Simulation summary

formula  space group  method  heat of formation [eV/atom]
MgPd5Se  P4/mmm  DFT (PBEsol)  -0.43